compound & symmetry & case & functional & remark & result \\
\hline
Ni & Fm-3m & Cr on Ni's site & RPBE & this method missed its lab check & Ω_rel 1.1 Å^3; biaxial strain coefficient of the formation energy, (111) plane, tensile strain positive -18 meV/%; formation energy change per unit tensile strain under [100] uniaxial stress -4 meV/% \\
A-La2O3 & - & hafnium interstitial (Hf_{i}), in the lowest-energy configuration along its migration path & PBEsol & not checked against measurements & relaxation volume (charge state +4, electron reservoir at the VBM) 38.7 Å^3; relaxation volume for q = +4, E_F at the CBM 40.0 Å^3 \\
rock-salt MgO & - & sulfur substitutional on oxygen (S_{O}), ground-state structure at each charge state q & HSE06 & not checked against measurements & relaxation volume (charge state +2, electron reservoir at the VBM) 21.2 Å^3; relaxation volume for q = +2, E_F at the CBM 41.9 Å^3; lowest (most negative or least positive) strain derivative of the formation energy among defect orientations, (001) biaxial tension, charge state +2, Fermi level at the valence band maximum -320 meV/%; maximum dE_f/dε over defect orientations for biaxial tensile strain in the (001) plane, q = +2, E_F at the VBM -292 meV/%; dE_f/dε for uniaxial stress ∥ [110] (ε > 0 in tension, q = +2, E_F = E_VBM, min. over orientations) -261 meV/%; max. dE_f/dε over orientations (uniaxial stress ∥ [110], tensile ε > 0, q = +2, E_F = E_VBM) -43 meV/% \\
orthorhombic NiSi & Pnma & phosphorus substitutional on silicon (P_{Si}) & RPBE & not checked against measurements & Ω_rel -0.2 Å^3; biaxial strain coefficient of the formation energy, (001) plane, tensile strain positive -10 meV/%; formation energy change per unit tensile strain under [100] uniaxial stress 3 meV/% \\
Au & Fm-3m & oxygen interstitial (O_{i}) & r²SCAN & - & point-defect relaxation volume from a 216-site supercell calculation 15.6 Å^3; separation between the defect atom and its nearest Au neighbour 2.14 angstrom; Bader charge on the O point-defect atom -0.89 e \\
wurtzite GaN & P63mc & F on N's site next to Li on Ga's site, in its lowest form at each charge & HSE06 & not checked against measurements & relaxation volume ΔV_rel of the 0 charge state 4.1 Å^3; biaxial strain coefficient of the formation energy, (001) plane, tensile strain positive, charge state q = 0 -88 meV/%; strain sensitivity of the defect formation energy under [100] uniaxial tensile stress, signed minimum over orientations (q = 0) -31 meV/%; highest slope of formation energy vs. tensile strain among defect orientations, uniaxial stress along [100], charge 0 -29 meV/% \\
Mo & Im-3m & hydrogen interstitial (H_{i}), most favorable position, H 4-fold coordinated by Mo & r²SCAN & rough, from a coarse k-mesh & Ω_rel 2.8 Å^3 \\
wurtzite ZnO & P6_3mc & arsenic substitutional on oxygen (As_{O}), ground-state structure at each charge state q & DD-r2SCAN & not checked against measurements & relaxation volume (charge state +1, electron reservoir at the VBM) 17.5 Å^3; relaxation volume for q = +1, E_F at the CBM 20.0 Å^3; dE_f/dε_∥ ((001) biaxial strain, tension positive, charge state +1, E_F = E_VBM) -218 meV/%; dE_f/dε for uniaxial stress ∥ [100] (ε > 0 in tension, q = +1, E_F = E_VBM, min. over orientations) -84 meV/%; max. dE_f/dε over orientations (uniaxial stress ∥ [100], tensile ε > 0, q = +1, E_F = E_VBM) -47 meV/% \\
4H-SiC & - & cobalt substitutional on silicon (Co_{Si}), ground-state structure at each charge state q & HSE06 & not checked against measurements & relaxation volume ΔV_rel of the 0 charge state 1.5 Å^3; biaxial strain coefficient of the formation energy, (001) plane, tensile strain positive, charge state q = 0 34 meV/%; formation energy change per unit tensile strain under [100] uniaxial stress, defect charge 0 13 meV/% \\
quartz (SiO2) & P3_221 & fluorine interstitial (F_{i}), ground-state structure at each charge state q & DD-r2SCAN & not checked against measurements & relaxation volume ΔV_rel of the 0 charge state 28.6 Å^3 \\
corundum (Al2O3) & - & nitrogen–nitrogen defect pair (N_{O}–N_{O}), ground-state structure at each charge state q & HSE06 & not checked against measurements & relaxation volume (charge state +1, electron reservoir at the VBM) 5.6 Å^3; relaxation volume for q = +1, E_F at the CBM 13.8 Å^3 \\
β-Si3N4 & P63/m & Mg on Si's site, in its lowest form at each charge & r²SCAN & not checked against measurements & relaxation volume (charge state -1, electron reservoir at the VBM) 9.9 Å^3; relaxation volume for q = -1, E_F at the CBM 7.6 Å^3 \\
cubic Y2O3 & - & oxygen vacancy (V_{O}), ground-state structure at each charge state q & r²SCAN & not checked against measurements & relaxation volume (charge state +2, electron reservoir at the VBM) 3.3 Å^3; relaxation volume for q = +2, E_F at the CBM 12.0 Å^3; lowest (most negative or least positive) strain derivative of the formation energy among defect orientations, (001) biaxial tension, charge state +2, Fermi level at the valence band maximum -36 meV/%; maximum dE_f/dε over defect orientations for biaxial tensile strain in the (001) plane, q = +2, E_F at the VBM -25 meV/%; dE_f/dε for uniaxial stress ∥ [110] (ε > 0 in tension, q = +2, E_F = E_VBM, min. over orientations) -36 meV/%; max. dE_f/dε over orientations (uniaxial stress ∥ [110], tensile ε > 0, q = +2, E_F = E_VBM) 12 meV/% \\
o-HfO2 & Pca2_1 & vacancy–carbon defect pair (V_{O}–C_{O}), in the lowest-energy configuration along its migration path & PBEsol & a rival form or path lies close; not checked against measurements & relaxation volume ΔV_rel of the 0 charge state 4.1 Å^3 \\
baddeleyite (ZrO2) & - & gold substitutional on zirconium (Au_{Zr}), ground-state structure at each charge state q & DD-r2SCAN & not checked against measurements & relaxation volume (charge state +2, electron reservoir at the VBM) -0.8 Å^3; relaxation volume for q = +2, E_F at the CBM -0.2 Å^3 \\
W5Si3 & I4/mcm & interstitial W, in an open site, not as a dumbbell, lowest such form found & r²SCAN & - & point-defect relaxation volume from a 128-site supercell calculation 25.3 Å^3; net atomic charge of interstitial W from Bader analysis -0.47 e \\
diamond (C) & - & hydrogen–arsenic defect pair (H_{i}–As_{C}), ground-state structure at each charge state q & DD-r2SCAN & - & relaxation volume ΔV_rel of the 0 charge state 14.0 Å^3; biaxial strain coefficient of the formation energy, (001) plane, tensile strain positive, charge state q = 0 -733 meV/%; strain sensitivity of the defect formation energy under [110] uniaxial tensile stress, signed minimum over orientations (q = 0) -414 meV/%; highest slope of formation energy vs. tensile strain among defect orientations, uniaxial stress along [110], charge 0 -312 meV/% \\
diamond cubic Si & Fd-3m & silicon–boron defect pair (Si_{i}–B_{Si}), ground-state structure at each charge state q & r²SCAN & - & relaxation volume (charge state +1, electron reservoir at the VBM) -3.6 Å^3; relaxation volume for q = +1, E_F at the CBM -6.4 Å^3; dE_f/dε_∥ ((001) biaxial strain, tension positive, charge state +1, E_F = E_VBM) 27 meV/%; dE_f/dε for uniaxial stress ∥ [110] (ε > 0 in tension, q = +1, E_F = E_VBM, min. over orientations) 4 meV/%; max. dE_f/dε over orientations (uniaxial stress ∥ [110], tensile ε > 0, q = +1, E_F = E_VBM) 22 meV/% \\
Ru2Al3 & I4/mmm & fluorine interstitial (F_{i}) & r²SCAN & - & point-defect relaxation volume from a 245-site supercell calculation 12.7 Å^3; separation between the defect atom and its nearest Al neighbour 1.71 angstrom \\
RuTi & Pm-3m & hydrogen interstitial (H_{i}), lowest-energy site, H coordinated by 2 Ru and 2 Ti & r²SCAN & rough, from a coarse k-mesh & Ω_rel 3.8 Å^3 \\
α-quartz GeO2 & - & oxygen vacancy (V_{O}), ground-state structure at each charge state q & HSE06 & not checked against measurements & relaxation volume ΔV_rel of the 0 charge state -10.4 Å^3; biaxial strain coefficient of the formation energy, (001) plane, tensile strain positive, charge state q = 0 26 meV/%; strain sensitivity of the defect formation energy under [100] uniaxial tensile stress, signed minimum over orientations (q = 0) 2 meV/%; highest slope of formation energy vs. tensile strain among defect orientations, uniaxial stress along [100], charge 0 22 meV/% \\
zinc-blende SiGe & F-43m & interstitial silicon (Si_{i}), ordered alloy, lowest-energy configuration for each charge state & DD-r2SCAN & not checked against measurements & relaxation volume ΔV_rel of the 0 charge state 15.2 Å^3; min. slope of formation energy vs. (001) biaxial tensile strain across orientational variants of the defect, charge 0 -136 meV/%; max. slope of formation energy vs. (001) biaxial tensile strain across orientational variants of the defect, charge 0 -91 meV/%; strain sensitivity of the defect formation energy under [110] uniaxial tensile stress, signed minimum over orientations (q = 0) -122 meV/%; highest slope of formation energy vs. tensile strain among defect orientations, uniaxial stress along [110], charge 0 -10 meV/% \\
B2 NiAl & Pm-3m & beryllium substitutional on aluminum (Be_{Al}) & r²SCAN & not checked against measurements & Ω_rel -5.2 Å^3; biaxial strain coefficient of the formation energy, (001) plane, tensile strain positive 41 meV/%; formation energy change per unit tensile strain under [100] uniaxial stress 13 meV/% \\
anatase (TiO2) & - & cobalt substitutional on titanium (Co_{Ti}), ground-state structure at each charge state q & r²SCAN & not checked against measurements & relaxation volume (charge state -1, electron reservoir at the VBM) 0.2 Å^3; relaxation volume for q = -1, E_F at the CBM 0.8 Å^3 \\
W & Im-3m & Au on W's site & PBEsol & this method missed its lab check & Ω_rel 1.4 Å^3; biaxial strain coefficient of the formation energy, (110) plane, tensile strain positive -32 meV/%; formation energy change per unit tensile strain under [100] uniaxial stress -12 meV/% \\
cubic Sc2O3 & Ia-3 & interstitial C, in the lowest form on its migration path & HSE06 & a rival form or path lies close; not checked against measurements & relaxation volume (charge state +4, electron reservoir at the VBM) 17.3 Å^3; relaxation volume for q = +4, E_F at the CBM 22.5 Å^3 \\
TiSi2 & Fddd & Cr on Si's site, with a the shortest axis and c the longest & r²SCAN & it's magnetic in only some functionals & point-defect relaxation volume from a 192-site supercell calculation 3.9 Å^3; separation between the defect atom and its nearest Si neighbour 2.54 angstrom; Bader charge on the Cr point-defect atom 0.29 e; Cr defect site moment along the supercell's total magnetic moment 2.67 μ_B \\
HfZrO4 & Pc & tantalum interstitial (Ta_{i}), chemically ordered alloy, most stable configuration on the diffusion path & HSE06 & a rival form or path lies close; not checked against measurements & relaxation volume (charge state +2, electron reservoir at the VBM) 18.3 Å^3; relaxation volume for q = +2, E_F at the CBM 21.7 Å^3 \\
beta-Ga2O3 & C2/m & lithium substitutional on gallium (Li_{Ga}), ground-state structure at each charge state q & r²SCAN & not checked against measurements & relaxation volume (charge state -1, electron reservoir at the VBM) 1.1 Å^3; relaxation volume for q = -1, E_F at the CBM -6.1 Å^3 \\
HfSiO4 & I41/amd & P on Si's site next to interstitial H, in its lowest form at each charge & HSE06 & the pair may not be bound; not checked against measurements & relaxation volume (charge state +2, electron reservoir at the VBM) 1.2 Å^3; relaxation volume for q = +2, E_F at the CBM 9.1 Å^3; dE_f/dε_∥ ((001) biaxial strain, tension positive, charge state +2, E_F = E_VBM) -57 meV/%; dE_f/dε for uniaxial stress ∥ [100] (ε > 0 in tension, q = +2, E_F = E_VBM, min. over orientations) -59 meV/%; max. dE_f/dε over orientations (uniaxial stress ∥ [100], tensile ε > 0, q = +2, E_F = E_VBM) 5 meV/% \\
hcp Co & P6_3/mmc & substitutional molybdenum (Mo_{Co}) & PBEsol & the same calculation in RPBE missed its lab check & Ω_rel 3.0 Å^3; biaxial strain coefficient of the formation energy, (001) plane, tensile strain positive -86 meV/%; formation energy change per unit tensile strain under [100] uniaxial stress -25 meV/% \\
diamond-cubic Ge & Fd-3m & Hf on Ge's site, in its lowest form at each charge & r²SCAN & - & relaxation volume ΔV_rel of the 0 charge state 14.9 Å^3; biaxial strain coefficient of the formation energy, (001) plane, tensile strain positive, charge state q = 0 -87 meV/%; formation energy change per unit tensile strain under [110] uniaxial stress, defect charge 0 -42 meV/% \\